The (010) surface of ReSb4 (P-1) (6.5 Å film) was studied in PBEsol, where its average nearest-neighbour interatomic distance equals 2.609 angstrom, its extent of the slab's atomic coordinates along the surface normal equals 4.860 angstrom and its shortest nearest-neighbor distance equals 2.252 angstrom.
Within PBEsol, the (110) surface plane of hafnon (HfSiO4) (6.9 Å thick film) is found to have an ionization potential (IP) of 7.74 eV.